DFT results

compound; symmetry; method; result
t-hafnium oxide; -; r²SCAN; "average on-site force constant of Hf 342 N/m; average on-site force constant of O 232 N/m"
Sr2PdHfO6; P2_1/c; r²SCAN; "average on-site force constant of Sr 103 N/m; average on-site force constant of Pd 600 N/m; average on-site force constant of Hf 375 N/m; average on-site force constant of O 195 N/m"